Computed values

compound & symmetry & system & theory & remark & result \\
\hline
Cd2Zn4STe5 & P1 & Li substituting for Zn (site 2 of 4), 1 in 8 & PBEsol & - & computed largest spacing between adjacent energy levels near the Fermi level 0.901 eV; computed E$_{gap}$ (HOMO-LUMO) 0.000 eV \\
Z-phase NbCrN & - & B$_{i}^{×}$ center, 24-atom simulation cell & PBEsol & - & near-Fermi-level density of states (DOS, window half-width ≈ 0.4 eV) 0.406 states/eV per atom \\
Ti5S4 & I4/m & (110) surface, 19.7 Å film & HSE06 & doubtful: it includes the strain energy of another functional's geometry & γ$_{surf}$ 0.6 J/m2 \\
WCr & - & (001) thin film, thickness ≈ 12 Å, V substituted for the outermost W & r2SCAN & doubtful & WF 3.4 eV \\
Ti$_3$Bi & Pm$\bar{3}$n & V$_{Bi}^{×}$ center, 32-atom simulation cell & PBEsol & - & near-Fermi-level density of states (DOS, window half-width ≈ 0.4 eV) 1.593 states/eV per atom \\
Hf3Ti7Ga3Sb3 & P-62m & - & vdW-DF3-opt1 & - & near-Fermi-level density of states (DOS, window half-width ≈ 0.4 eV) 0.769 states/eV per atom \\
Rb$_2$MnBr$_4$ & I4/mmm & S$_{Br}$ center (next to 1 Mn), 1-in-16 replacement & PBEsol+DMFT & - & highest long-lived on-site d-electron moment in the paramagnetic (PM) phase 4.849 μ_B; highest instantaneous on-site magnetic moment of the d electrons 4.864 μ_B \\
Co$_5$PtAl$_2$ & Amm2 & - & N12 & - & magnetic moment 0.8 Bohr magnetons per atom \\
CsK4H5 & C2/m & (010) surface, 8.1 Å film & WC & - & ionization potential 3.0 eV \\
MoSTe & Imm2 & 2D sheet, 2 ML & optB88-vdW & - & ionization potential 5.1 eV \\
RbCaSb & P4/nmm & (100) facet, film thickness 16.0 Å & HSE06 & - & computed smallest direct gap 1.775 eV \\
Y$_4$As$_3$Sb & Cmmm & Te$_{Sb}$ center, 1-in-4 replacement & PET-MAD-S 1.6 (machine-learned potential) & - & substitution energy E$_{sub}$ -0.9 eV \\
Ta$_3$In & - & (110) thin film, thickness ≈ 7 Å, Cd substituted for the outermost In & HSE06 & - & near-Fermi-level density of states (DOS, window half-width ≈ 0.2 eV) 0.675 states/eV per atom \\
ZrSnS$_2$Te$_2$ & P3m1 & Fe$_{Sn}$ center (next to 6 Te), 1-in-8 replacement & rVV10 & - & substitution energy E$_{sub}$ -0.1 eV \\
BaZn$_5$ & Cmcm & Au$_{Zn}$ center (site 2 of 3), 1-in-20 replacement & r2SCAN & - & near-Fermi-level density of states (DOS, window half-width ≈ 0.4 eV) 0.397 states/eV per atom \\
IrSb$_2$ & P2$_1$/c & (001) facet, film thickness 12.2 Å & rMS-RPBEl & - & WF 4.4 eV \\
Ga$_2$PbBr$_6$ & R3 & Cu$_{i}^{×}$ center, 36-atom simulation cell & rVV10 & - & computed largest spacing between adjacent energy levels near the Fermi level 1.776 eV; computed E$_{gap}$ (HOMO-LUMO) 0.000 eV \\
Cu$_4$In$_4$Se$_7$S & Imm2 & - & WC & doubtful: it includes the strain energy of another functional's geometry & formation energy -0.4 eV per atom \\
PtCu3Zn & C2/m & (100) surface, 8.2 Å film & vdW-DF-C09 & - & near-Fermi-level density of states (DOS, window half-width ≈ 0.2 eV) 0.332 states/eV per atom \\
W$_2$Fe$_3$Al$_2$ & R3m & Ru$_{Fe}$ center (site 3 of 3), 1-in-12 replacement & optB86b-vdW & - & computed E$_{gap}$ (HOMO-LUMO) 0.000 eV \\
Rb$_2$MnCu$_2$Te$_4$ & - & (110) thin film, ca. 8 Å thick, in the ordered crystal's own setting & SOGGA & - & WF 4.1 eV \\
Co$_3$Ag & P$\bar{6}$m2 & (11$\bar{2}$0) facet, film thickness 5.2 Å & EAM (force field) & - & γ$_{surf}$ 1.7 J/m2 \\
La$_4$NiPt$_5$Mn$_2$Si$_8$ & Fmm2 & - & PBEsol & - & formation energy -1.0 eV per atom \\
Ba$_2$HgSb$_2$ & Cmc2$_1$ & - & HSE06 & - & computed band-gap energy 0.5 eV \\